| crystal | space group | functional | V/N [Å³ per atom] |
|---|---|---|---|
| B4 Mo1 Os1 | P-6m2 | r²SCAN | 9 |
| dicopper trioxide | R-3c | r2SCAN+U | 9 |